First-principles data

crystal, space group, method, remark, energy of mixing from Sr5AsP7 and Mg5AsP7 in the Cm structure [meV/atom]
monoclinic Sr4MgAsP7, "Cm, No. 8", hybrid DFT (HSE06), doubtful: it includes the strain energy of another functional's geometry, 3.175